formula & symmetry & case & theory & remark & result & experimental value \\
\hline
Ga3P2As & P3m1, No. 156 & point defect Sn_Ga (site 2 of 6), 1 in 24 & r²SCAN+D3(BJ) & doubtful: the moment doesn't fit the electron count, so bands are partly filled on this k-mesh & net magnetic moment of the simulation cell (spin only) 0.555 μB; max. atomic spin moment ms 0.050 μB & - \\
Hf2Al & P63/mmc, No. 194 & - & r²SCAN-L & - & V/N 19.7 Å³ per atom & - \\
MgMo4Ir5 & P4/mmm, No. 123 & - & r2SCAN & - & V/N 14.8 Å³ per atom & - \\
NaHf2ZrO6 & Cm, No. 8 & - & GAM & - & near-Fermi-level density of states (DOS, window half-width ≈ 0.4 eV) 0.287 states/eV per atom & - \\
TiMoC & R3m & B substituting for C (site 2 of 2), 1 in 8 & r2SCAN & - & near-Fermi-level density of states (DOS, window half-width ≈ 0.4 eV) 0.711 states/eV per atom & - \\
Li2NbF6 & P-31m, No. 162 & (10-11) slab, 12.5 Å film & r²SCAN+rVV10 & doubtful: it includes the strain energy of another functional's geometry & γ_surf 0.50 J/m² & - \\
Hf2S2SeTe & Pm & sheet, 1 layer & LDA & doubtful & electron work function 5.31 eV & - \\
MgIrP & Pnma, No. 62 & (100) slab, 9.5 Å film & MGGAC & - & electron work function 4.54 eV & - \\
B3 MgSe & - & point defect Te_Mg, 1 in 27 & HSE06 & - & calculated width of the largest electronic gap close to EF 2.019 eV; calculated energy gap between occupied and unoccupied states 2.019 eV & undoped MgSe (zinc blende, F-43m): band gap 4.05 eV (300 K) \\
Ti2Pt2In & - & (100) film, about 7 Å thick (on the ordered crystal's own axes) & LDA & - & electron work function 4.45 eV & - \\
IrCo2NiGa4 & R-3m, No. 166 & (11-20) slab, 8.2 Å film & PBEsol & - & γ_surf 1.41 J/m² & - \\
MgRh2Al & P4/mmm, No. 123 & - & r2SCAN & - & enthalpy of formation -0.89 eV per atom & - \\
Co9B2Si4 & I-42m, No. 121 & neutral point defect V_Co (4-fold site), 30-atom cell & r2SCAN & - & average outward relaxation of the first-neighbor shell around the defect -0.110 Å; maximum host-atom displacement Δr_max 0.186 Å & - \\
MgC2 & C2/m, No. 12 & - & HSE06 & - & V/N 12.1 Å³ per atom & - \\
Mg2Cd3S4Te & R3m & neutral Mg interstitial, 40-atom cell, from the pure elements & optB88-vdW & doubtful: it includes the strain energy of another functional's geometry & energy of formation 2.31 eV & - \\
CaSn2S5 & Pmmn, No. 59 & ultrathin sheet, 1 layer & HISS & - & calculated electronic band gap 2.89 eV & - \\
Sc2S2BrI & Pmm2 & - & HSEsol & - & calculated electronic band gap 2.74 eV & - \\
NiZrGeAs & P4/nmm & (100) surface, 5.6 Å film & PBEsol & - & γ_surf 1.83 J/m² & - \\
AlB2-type NbB2 & P6/mmm, No. 191 & - & PBEsol & - & a-axis lattice constant 3.094 Å; unit-cell edge length c 3.293 Å & a = 3.107, c = 3.282 Å (C32) \\
TaSn & P213, No. 198 & (001) slab, 8.1 Å film & rMS-RPBEl & - & near-Fermi-level density of states (DOS, window half-width ≈ 0.2 eV) 0.553 states/eV per atom & - \\
NaCrSe2 & R3m, No. 160 & - & HSE06 & - & calculated electronic band gap 1.34 eV & - \\
V3Au2 & I4/mmm, No. 139 & (110) slab, 8.6 Å film & HSE06 & - & electron work function 4.59 eV & - \\
Zr3Ni4Bi2Sb2 & Fmm2, No. 42 & neutral point defect V_Zr (site 1 of 2), 33-atom cell, from the pure elements & r²SCAN+SOC & - & energy of formation 4.00 eV & - \\
AuAg14Zn & Amm2 & neutral Au-on-Ag antisite (site 6 of 7), 32-atom cell, from the pure elements & SOGGA & doubtful: it includes the strain energy of another functional's geometry & energy of formation -0.17 eV & - \\